DFT results

A (0 0 1)-oriented surface of calcium pyroborate (P2₁/c, No. 14) (top layer O, then Ca) was studied in r2SCAN, where its O surface-atom displacement along the outward normal, referenced to the slab center equals -0.41 Å. Within r2SCAN, a (0 2 1)-oriented surface of CaNi₂O₃(O₂) (Pmmn, No. 59) (top layer 2 O, then O) is found to have an O surface-atom displacement along the outward normal, referenced to the slab center of 0.00 Å.